Computed values

PBEsol on r2SCAN+rVV10 geometries run on free-standing (100) slab of polar orthorhombic (Pca21) HfO₂ with 8 cation layers, bare slab, in-plane cell relaxed, areas taken before relaxation, polar axis [001] (remark: not checked against measurements) finished: surface energy (mean of both faces) = 1.5 J/m2, energy relative to the bulk monoclinic (P21/c) phase = 349.4 meV per cation, energy of the crystal that it was cut from relative to the bulk monoclinic (P21/c) phase = 60.0 meV per cation, magnitude of the difference between its faces' vacuum levels = 0.00 eV
transition-state theory on rev-vdW-DF2//r2SCAN+rVV10 run on a-TiO₂ with a surface OH coverage of 4.1 per nm², reaction [C4H9S]* + Ru(tmm)(CO)3 → [C4H9S]Ru(tmm)(CO)2* + CO (Ru(tmm)(CO)3 = tricarbonyl(trimethylenemethane)ruthenium) at a full inhibitor layer of butanethiol (bound by BuSH + OH* → C4H9S* + H2O; 2.7 per nm²), less one molecule per cell,, lateral cell area 1.46 nm², under 10 Pa of gas (remark: not checked against measurements; one patch of a glass that a learned potential made; with estimated vibrations) finished: Arrhenius activation energy of desorption of the gaseous product (250 °C) = 0.15 eV, log10 of the rate constant of desorption of the gaseous product in s⁻¹ (250 °C) = 12.9
rev-vdW-DF2 run on NH₃ on N(CH₃)₂-precovered Mo(110) (2.7 N(CH₃)₂/nm²), lateral cell area: 1.12 nm² (remark: this method missed its lab check on clean surfaces) finished: adsorption energy (negative if bound) = -0.86 eV, change in adsorption energy from the clean surface (positive if weaker) = 0.25 eV
ωB97M-V/SMD//B3LYP-D4 run on aqueous cleavage of the B-O bond of B(OH)2-OSi(OH)3 (a cluster model of borosilicate glass) by water (helped by ethylenediamine), associative attack at 1 molar etchant, with 3 more water molecules included explicitly (remark: this method missed its lab check; the change with temperature is unreliable) finished: Gibbs energy barrier at 80 °C (largest rise from the reactants or any minimum reached first) = 47.2 kJ/mol, log10 of the Eyring rate per bond in s⁻¹ (80 °C, 1 mol/L of etchant) = 5.9
r2SCAN+rVV10 run on a free-standing (100) film of 6 cation layers cut from tetragonal (P42/nmc) Hf0.5Zr0.5O2, indexed on a 3.6 × 3.6 × 5.2 Å cell, Hf and Zr in alternate planes, bare (remark: not checked against measurements; the film left that phase as it relaxed, and what it became depends on the search) finished: excess energy per surface area (mean of both faces, relative to the crystal) = 1.558 J/m², energy relative to the bulk monoclinic (P21/c) phase = 695.6 meV per cation, magnitude of the difference between its faces' vacuum levels = 0.00 eV
ωB97X-D3(BJ) run on gaseous Si(nPr)(OMe)2, name: dimethoxo(propyl)silicon finished: zero-point energy = 4.908 eV
RPBE at r2SCAN's lattice run on β-Si3N4 [P63/m], B on Si's site next to O on N's site, charge 0, Cs symmetry finished: mean distance from B to 3 N neighbours (for the defect's B) = 1.493 Å, mean distance from O to 2 Si neighbours (for the defect's O) = 1.658 Å
DFT (r2SCAN) run on amorphous In-Zn oxide (In:Zn = 1:2), In atom (bonded to 6 O; 3.87 Å from the defect) at an O vacancy holding one H (charge +1; as H on metal; the missing O was bonded to 1 In and 3 Zn; nearest metals Zn at 1.6 Å, Zn at 2.3 Å, In at 2.3 Å, Zn at 2.9 Å and Zn at 3.6 Å) (remark: such values missed their lab check, which had only other elements; a learned potential made the glass; includes a lasting rearrangement of the glass) finished: quadrupole coupling C_Q of ¹¹⁵In = -155 MHz, field-gradient asymmetry η = 0.76
ωB97M-V/SMD//B3LYP-D4 run on first intermediate in the aqueous cleavage of the Si-N bond of Si(OH)3-N(SiH3)2 (a cluster model of silicon nitride) by water, 3 further explicit waters, in pure water, associative path; at this point: adduct finished: Si-N Wiberg bond order (bond to the leaving group) = 0.69, intrinsic atomic orbital charge on the central Si = 1.82 e, intrinsic atomic orbital charge on the leaving N = -1.32 e
LC-ωPBE-D3(BJ)/SMD//B3LYP-D4 with no outer waters run on aqueous conversion of [Ba(C2H3O2)(H2O)7]⁺ (distorted dodecahedral, singlet, ligand bound by 1 carboxyl O) to [Ba(C2H3O2)(H2O)8]⁺ (capped square antiprismatic, singlet, ligand bound by 1 carboxyl O), balanced by liquid water; ligand, in any protonation state: acetate (remark: not checked against measurements) finished: standard Gibbs energy change at 25 °C = 14.6 kJ/mol
DFT (r2SCAN) run on amorphous In-Zn oxide (In:Zn = 1:5), O atom (bonded to 2 In and 1 Zn at 1.99 to 2.10 Å), defect-free, quenched sample 2 (remark: such values missed their lab check; a learned potential made the glass) finished: quadrupole coupling C_Q of ¹⁷O = -4.52 MHz, field-gradient asymmetry η = 0.86
HSE06 on r2SCAN geometries run on amorphous In2O3, O atom (bonded to 4 In; 2.40 Å from the defect) at interstitial H (charge -1; as H on metal; nearest metals In at 1.9 Å, In at 1.9 Å, In at 2.7 Å, In at 2.7 Å and In at 3.4 Å) (remark: such values missed their lab check; a learned potential made the glass; usually not the lowest form at this charge; includes a lasting rearrangement of the glass) finished: quadrupole coupling C_Q of ¹⁷O = -1.54 MHz
ωB97M(2) with measured sublimation enthalpies and rev-vdW-DF2's formation energy of the solid run on reaction Cu(dmap)2(g) + 2 Al(CH3CH(CH2)CH3)3(g) → CuAl2(s) + Hdmap(g) + CH3N(CH3)CH2C(CH3)O(g) + 6 CH3C(CH2)CH3(g) + 3 H2(g), Hdmap: 1-dimethylamino-2-propanol, dmap: 1-dimethylamino-2-propoxide (remark: the same calculation in ωB97M-V missed its lab check) finished: reaction enthalpy at 298 K = 3.20 eV
r2SCAN+rVV10 run on short-circuited metal-ferroelectric-metal stack of orthorhombic Pca2_1 HfO₂(001) with VO₂-terminated SrVO₃(001) on both sides, 8 cation planes thick, cubic perovskite SrVO3 strained to fit the film, abrupt single-domain model, polarization counted from cubic fluorite (remark: this method missed its lab check; the electrode is strained by up to 7.2%; an electrode reconstructed; sensitive to spin; includes any change in the interface's bonding) finished: change in the electron barrier on polarization switching (pointing away from the electrode minus toward it) = -0.60 eV, change in the electron barrier on polarization switching (pointing away from the electrode minus toward it, scaled to a thick film) = -0.52 eV, effective screening length = -0.042 Å
HSE06-D3(BJ)//r2SCAN+rVV10 run on OH-terminated amorphous SiO₂ (4.1 OH/nm²), reaction O-H* + SiMe3(NEt2) → O-SiMe3* + HNEt2 (first ligand exchange), lateral cell area of 1.45 nm² (remark: not checked against measurements; one patch of a glass that a learned potential made; the reference surface relaxed to a lower form) finished: adsorption energy before reaction (negative if bound) = -1.10 eV, reaction energy (from the separated reactants to the separated products) = -1.03 eV, reaction energy (from the separated reactants to the separated products, at the best site found) = -1.13 eV, reaction energy (from the separated reactants to the adsorbed products, before desorption) = -1.67 eV, desorption energy of the gaseous product = 0.64 eV
ωB97M-V//r2SCAN+rVV10 run on amorphous ZrF4, reaction Zr* + 4 F* + 2 Al(CH3)3(g) → Zr vacancy + ZrF2(CH3)2(g) + 2 AlF(CH3)2(g) at a top Zr atom (originally bonded to 6 F), 1.39 nm² cell (remark: r2SCAN+rVV10 missed its lab check on which materials etch; one site of one small amorphous model) finished: overall reaction energy per atom removed = 3.51 eV